Calculated properties

InGaPSb in P3m1, -1.2% biaxial strain in the (0001) plane / PBEsol / perpendicular strain ε_⊥ along the (0001) normal 0.558 %
Br1 Cl1 K2 in R-3m, +2.25% biaxial strain in the (0001) plane / PBEsol / perpendicular strain ε_⊥ along the (0001) normal -2.521 %
Mo4 S1 Se7 in P3m1, -1.5% biaxial strain in the (0001) plane / PBE+D3(BJ) / perpendicular strain ε_⊥ along the (0001) normal 0.623 %
Cd2 Pb1 S1 Se2 in P-3m1, +2.4% biaxial strain in the (0001) plane / PBE / perpendicular strain ε_⊥ along the (0001) normal -2.271 %